DFT results

r²SCAN+rVV10 gives HfZr4S10 in C2/m a density ρ of 4.199 g/cm3, an average nearest-neighbor distance of 2.557 Å, an a-axis length of 22.36 Å, a unit-cell parameter b of 3.667 Å, a cell length c of 8.649 Å and a lattice angle β of the conventional cell of 105.6 °. AM05 predicts that RbAgGe2 in P4/mmm (remark: doubtful) has a total (electronic + ionic) dielectric constant of 7.